First-principles data

| compound | space group | system | measured | method | remark | result |
|---|---|---|---|---|---|---|
| A15 V₃Ga | - | +3.38% shear strain between [110] and [001] | - | LDA | - | electronic density of states near the Fermi level (within about 0.2 eV) 1.762 states/eV per atom |
| tetragonal La₂CoO₄ | I4/mmm | +2% biaxial strain in the (110) plane, other dimensions held | unstrained La2CoO4 (Cmce): ordered moment 2.9 μB (for Co) | PBE | - | electronic density of states near the Fermi level (within about 0.2 eV) 0.466 states/eV per atom; spin polarization P close to the Fermi level -66.39 %; max. atomic spin moment ms 1.823 Bohr magnetons; energy relative to the unstrained structure 9.701 meV atom⁻¹; direction-averaged in-plane stress σip (positive for tension) 5.302 GPa |
| ScBi2TiO6 | R3 | -4.5% biaxial strain in the (0001) plane | - | r²SCAN+rVV10 | - | electronic density of states near the Fermi level (within about 0.2 eV) 0.551 states/eV per atom |
| L12 Ti₃Al | Pm3̄m | - | - | WC | - | electronic density of states near the Fermi level (within about 0.2 eV) 0.942 states/eV per atom; mean carrier speed at the Fermi energy 2.372 10⁵ m/s |
| delta2-MoN | - | - | - | LDA | - | electronic density of states near the Fermi level (within about 0.2 eV) 0.793 states/eV per atom; mean carrier speed at the Fermi energy 3.673 10⁵ m/s |
| cubic SmLaCrGa₆ | F4̄3m | - | - | PBE | - | electronic density of states near the Fermi level (within about 0.2 eV) 1.256 states/eV per atom; spin polarization P close to the Fermi level 68.53 %; max. atomic spin moment ms 5.337 Bohr magnetons |
| FeCoPtNi | Pmmm | +2% biaxial strain in the (001) plane | - | PBE | - | electronic density of states near the Fermi level (within about 0.2 eV) 0.753 states/eV per atom; spin polarization P close to the Fermi level -55.11 %; max. atomic spin moment ms 2.930 Bohr magnetons; energy relative to the unstrained structure 9.416 meV atom⁻¹; direction-averaged in-plane stress σip (positive for tension) 5.693 GPa |
| orthorhombic Y₂GaSn₂Sb | Amm2 | - | - | PBE | - | electronic density of states near the Fermi level (within about 0.2 eV) 0.398 states/eV per atom |
| rhombohedral TiSi | R3̄m | on the lattice of TiAl | - | PBE | - | electronic density of states near the Fermi level (within about 0.2 eV) 0.892 states/eV per atom; mean carrier speed at the Fermi energy 3.878 10⁵ m/s |
| cubic MnS | Fm3̄m | - | ordered moment 5 μB (α, for Mn, low temperature, neutron diffraction) | PBE | not the ground state | electronic density of states near the Fermi level (within about 0.2 eV) 0.601 states/eV per atom; mean carrier speed at the Fermi energy 5.754 10⁵ m/s; spin polarization P close to the Fermi level -18.62 %; max. atomic spin moment ms 3.942 Bohr magnetons |
| orthorhombic MgCdSn₂Se₄ | Cmmm | +1.6% uniaxial strain along [001] | - | PBE+D3(BJ) | - | electronic density of states near the Fermi level (within about 0.2 eV) 0.143 states/eV per atom |
| InAlCuO4 | R3m | - | - | PBE | - | electronic density of states near the Fermi level (within about 0.2 eV) 0.395 states/eV per atom; spin polarization P close to the Fermi level -84.42 %; max. atomic spin moment ms 0.615 Bohr magnetons |
| 3R-TaS₂ | R3m | - | - | AM05 | - | electronic density of states near the Fermi level (within about 0.2 eV) 0.728 states/eV per atom; mean carrier speed at the Fermi energy 2.816 10⁵ m/s |
| InCuNiSn | Pmn21 | - | - | LDA | - | electronic density of states near the Fermi level (within about 0.2 eV) 0.336 states/eV per atom |
| orthorhombic Cu₂SiP₂ | Pmmm | at 20 GPa | - | PBE | - | electronic density of states near the Fermi level (within about 0.2 eV) 0.300 states/eV per atom |
| V2WTi2C5 | R-3m | - | - | r²SCAN+rVV10 | - | electronic density of states near the Fermi level (within about 0.2 eV) 0.317 states/eV per atom |